| compound | space group | functional | result |
|---|---|---|---|
| Cs4Ca2MgZnAs4 | I-42m | GGA-PBEsol | isotropic shear modulus μ (Hill approximation) 13.48 GPa; E_Hill 33.64 GPa; highest Γ-point phonon frequency of the simulation cell 265.6 cm⁻¹; ΔE_mix vs. P-4m2 Cs2CaMgAs2 and P-4m2 Cs2CaZnAs2 3.193 meV atom⁻¹; isotropic Poisson ratio (VRH) 0.248; v_L (polycrystal) 3.039 km/s |
| PbCuAgGeS3Se | P1 | PET-OMat-S (machine-learned potential) | isotropic shear modulus μ (Hill approximation) 12.60 GPa; E_Hill 31.09 GPa; isotropic Poisson ratio (VRH) 0.234; v_L (polycrystal) 2.563 km/s; polycrystalline transverse sound velocity 1.510 km/s; Debye temperature (elastic) 173.8 K |
| Ba3AlO | Pm-3m | PET-OMAD-S (machine-learned potential) | isotropic shear modulus μ (Hill approximation) 20.07 GPa; E_Hill 50.35 GPa; elastic stiffness coefficient c11 62.30 GPa; elastic stiffness coefficient c12 20.13 GPa; elastic stiffness coefficient c44 19.41 GPa; isotropic Poisson ratio (VRH) 0.255 |
| MgGeN2 | #156 | GGA-PBEsol | isotropic shear modulus μ (Hill approximation) 71.62 GPa; E_Hill 183.2 GPa; elastic stiffness coefficient c11 251.3 GPa; elastic stiffness coefficient c12 96.91 GPa; elastic stiffness coefficient c13 67.07 GPa |
| ZnCN2 | #166 | GGA-PBEsol | isotropic shear modulus μ (Hill approximation) 32.69 GPa; E_Hill 90.11 GPa; elastic stiffness coefficient c11 157.3 GPa; elastic stiffness coefficient c12 69.96 GPa; elastic stiffness coefficient c13 86.40 GPa |
| Zr6AuAg | #200 | EAM (force field) | isotropic shear modulus μ (Hill approximation) 15.12 GPa; E_Hill 43.17 GPa; elastic stiffness coefficient c11 178.2 GPa; elastic stiffness coefficient c12 59.10 GPa; elastic stiffness coefficient c44 2.90 GPa; isotropic Poisson ratio (VRH) 0.427 |
| InGaBP3 | #156 | GGA-PBEsol | isotropic shear modulus μ (Hill approximation) 45.74 GPa; E_Hill 116.9 GPa; elastic stiffness coefficient c11 135.2 GPa; elastic stiffness coefficient c12 58.72 GPa; elastic stiffness coefficient c13 48.61 GPa |
| MgNi2Al | #123 | MACE-MPA-0 (machine-learned potential) | isotropic shear modulus μ (Hill approximation) 52.25 GPa; E_Hill 135.7 GPa; elastic stiffness coefficient c11 152.4 GPa; elastic stiffness coefficient c12 91.98 GPa; elastic stiffness coefficient c13 96.58 GPa; elastic stiffness coefficient c33 134.9 GPa |
| ordered Sn0.5Si0.5O2 | #13 | PET-OMAD-S (machine-learned potential) | isotropic shear modulus μ (Hill approximation) 119.2 GPa; E_Hill 305.3 GPa; isotropic Poisson ratio (VRH) 0.280; v_L (polycrystal) 8.052 km/s; polycrystalline transverse sound velocity 4.451 km/s; Debye temperature (elastic) 692.5 K |
| SrMgAg2 | #166 | MACE-MPA-0 (machine-learned potential) | isotropic shear modulus μ (Hill approximation) 16.73 GPa; E_Hill 42.13 GPa; elastic stiffness coefficient c11 67.16 GPa; elastic stiffness coefficient c12 26.20 GPa; elastic stiffness coefficient c13 14.63 GPa; elastic stiffness coefficient c33 35.21 GPa |
| CuZr3N4 | I4/mmm | MACE-MPA-0 (machine-learned potential) | isotropic shear modulus μ (Hill approximation) 82.31 GPa; E_Hill 214.1 GPa; elastic stiffness coefficient c11 316.4 GPa; elastic stiffness coefficient c12 146.9 GPa; elastic stiffness coefficient c13 121.8 GPa; elastic stiffness coefficient c33 227.4 GPa |
| ordered Mg0.2Cd0.8Te | #119 | PET-OMat-S (machine-learned potential) | isotropic shear modulus μ (Hill approximation) 12.79 GPa; E_Hill 34.16 GPa; elastic stiffness coefficient c11 55.77 GPa; elastic stiffness coefficient c12 19.10 GPa; elastic stiffness coefficient c13 29.24 GPa; elastic stiffness coefficient c33 44.09 GPa |
| Ba2ZnPb | #225 | PBEsol+D3(BJ) | isotropic shear modulus μ (Hill approximation) 21.29 GPa; E_Hill 53.62 GPa; elastic stiffness coefficient c11 54.09 GPa; elastic stiffness coefficient c12 28.68 GPa; elastic stiffness coefficient c44 30.08 GPa; isotropic Poisson ratio (VRH) 0.260 |
| HfTi2GeO8 | #65 | GGA-PBEsol | isotropic shear modulus μ (Hill approximation) 112.9 GPa; E_Hill 290.2 GPa; isotropic Poisson ratio (VRH) 0.285; v_L (polycrystal) 7.787 km/s; polycrystalline transverse sound velocity 4.272 km/s |
| ordered SnS0.375Se0.5Te0.125 | #160 | PET-MAD-S 1.6 (machine-learned potential) | isotropic shear modulus μ (Hill approximation) 16.21 GPa; E_Hill 41.02 GPa; elastic stiffness coefficient c11 71.85 GPa; elastic stiffness coefficient c12 23.13 GPa; elastic stiffness coefficient c13 23.57 GPa; elastic stiffness coefficient c33 24.01 GPa |
| KNa2SbO4 | #121 | GGA-PBEsol | isotropic shear modulus μ (Hill approximation) 16.38 GPa; E_Hill 42.93 GPa; elastic stiffness coefficient c11 93.28 GPa; elastic stiffness coefficient c12 24.61 GPa; elastic stiffness coefficient c13 29.07 GPa |
| ordered BaZr0.5Ti0.5N2 | #99 | MACE-MPA-0 (machine-learned potential) | isotropic shear modulus μ (Hill approximation) 38.51 GPa; E_Hill 102.1 GPa; elastic stiffness coefficient c11 149.0 GPa; elastic stiffness coefficient c12 117.1 GPa; elastic stiffness coefficient c13 61.70 GPa; elastic stiffness coefficient c33 125.1 GPa |
| Sc3Y2N5 | #139 | GGA-PBEsol | isotropic shear modulus μ (Hill approximation) 142.6 GPa; E_Hill 341.7 GPa; elastic stiffness coefficient c11 377.7 GPa; elastic stiffness coefficient c12 92.39 GPa; elastic stiffness coefficient c13 92.73 GPa; elastic stiffness coefficient c33 385.8 GPa |
| HfV5 | #164 | PET-MAD-S 1.6 (machine-learned potential) | isotropic shear modulus μ (Hill approximation) 17.85 GPa; E_Hill 51.15 GPa; elastic stiffness coefficient c11 153.2 GPa; elastic stiffness coefficient c12 135.2 GPa; elastic stiffness coefficient c13 96.29 GPa; elastic stiffness coefficient c33 183.2 GPa |
| AgNi2In | #194 | SevenNet-0 (machine-learned potential) | isotropic shear modulus μ (Hill approximation) 19.44 GPa; E_Hill 55.14 GPa; elastic stiffness coefficient c11 141.5 GPa; elastic stiffness coefficient c12 114.6 GPa; elastic stiffness coefficient c13 77.70 GPa; elastic stiffness coefficient c33 182.9 GPa |
| RuCu7 | #225 | PET-OMat-S (machine-learned potential) | isotropic shear modulus μ (Hill approximation) 48.32 GPa; E_Hill 131.3 GPa; elastic stiffness coefficient c11 184.3 GPa; elastic stiffness coefficient c12 139.5 GPa; elastic stiffness coefficient c44 80.34 GPa; isotropic Poisson ratio (VRH) 0.358 |
| LaPdGa3 | #107 | MACE-MPA-0 (machine-learned potential) | isotropic shear modulus μ (Hill approximation) 31.70 GPa; E_Hill 83.47 GPa; elastic stiffness coefficient c11 108.5 GPa; elastic stiffness coefficient c12 43.52 GPa; elastic stiffness coefficient c13 66.25 GPa; elastic stiffness coefficient c33 124.6 GPa |
| Cs2CdS2 | #72 | GGA-PBEsol | isotropic shear modulus μ (Hill approximation) 7.04 GPa; E_Hill 19.09 GPa; isotropic Poisson ratio (VRH) 0.356; v_L (polycrystal) 2.692 km/s; polycrystalline transverse sound velocity 1.272 km/s |
| ordered Mg0.4Cd0.6S0.2Se0.8 | #44 | PET-MAD-S 1.6 (machine-learned potential) | isotropic shear modulus μ (Hill approximation) 16.49 GPa; E_Hill 44.61 GPa; isotropic Poisson ratio (VRH) 0.352; v_L (polycrystal) 4.010 km/s; polycrystalline transverse sound velocity 1.914 km/s; Debye temperature (elastic) 213.4 K |